Calculated properties

- Sr₃Ga₂N₄ (space group C2/c, No. 15): r²SCAN isochoric specific heat at 298 K 0.408 J/(g K)
- Sm₃SbO₃ (space group C2/m, No. 12): r²SCAN isochoric specific heat at 298 K 0.247 J/(g K)
- Ca2Mo3O8 (space group P63mc): r2SCAN+U isochoric specific heat at 298 K 0.501 J/(g K)
- XeF₄ (space group P2₁/c, No. 14): r2SCAN+rVV10 isochoric specific heat at 298 K 0.517 J/(g K)
- Cu2S (space group P43212): r²SCAN isochoric specific heat at 298 K 0.439 J/(g K)
- NaNbS₆ (space group Cc, No. 9): r²SCAN isochoric specific heat at 298 K 0.570 J/(g K)
- Cu₃(AsO₄)₂ (space group P1̄, No. 2): r²SCAN isochoric specific heat at 298 K 0.509 J/(g K)
- triclinic Mg₂B₂O₅: r²SCAN isochoric specific heat at 298 K 0.901 J/(g K)
- Cs₂UO₂Cl₄ (space group C2/m, No. 12): r2SCAN+rVV10 isochoric specific heat at 298 K 0.301 J/(g K)
- CaVF4 (space group C2/c): r2SCAN+U isochoric specific heat at 298 K 0.769 J/(g K)
- Mg(ClO₄)₂ (space group P2₁/c, No. 14): r²SCAN isochoric specific heat at 298 K 0.776 J/(g K)
- O'3-NaNiO₂ (space group C2/m, No. 12): r2SCAN+U isochoric specific heat at 298 K 0.679 J/(g K)
- BeP₂ (space group P2₁/c, No. 14): r²SCAN isochoric specific heat at 298 K 0.769 J/(g K)
- NaSrFeF6 (space group P212121): r2SCAN+U isochoric specific heat at 298 K 0.692 J/(g K)
- Rb₂MnF₆ (space group Fm3̄m, No. 225): r2SCAN+U isochoric specific heat at 298 K 0.556 J/(g K)
- Cu₂Te₂O₅Cl₂ (space group P4̄, No. 81): r²SCAN isochoric specific heat at 298 K 0.421 J/(g K)
- BaCl2·2H2O (space group P21/c): r²SCAN isochoric specific heat at 298 K 0.594 J/(g K)
- CaZn₂WN₄ (space group Pmn2₁, No. 31): r²SCAN isochoric specific heat at 298 K 0.370 J/(g K)
- SiAs4Se8 (space group F-43m): r2SCAN+rVV10 isochoric specific heat at 298 K 0.320 J/(g K)
- olivine-type Na₂BeF₄: r²SCAN isochoric specific heat at 298 K 1.05 J/(g K)
- BaFe₂(PO₄)₂ (space group P1, No. 1): r2SCAN+U isochoric specific heat at 298 K 0.512 J/(g K)
- MgFeF₅ (space group P2₁/c, No. 14): r2SCAN+U isochoric specific heat at 298 K 0.820 J/(g K)
- NbF₅ (space group Pmc2₁, No. 26): r2SCAN+rVV10 isochoric specific heat at 298 K 0.639 J/(g K)
- Bi2WO4(TeO3)2 (space group C2/c): r2SCAN+rVV10 isochoric specific heat at 298 K 0.289 J/(g K)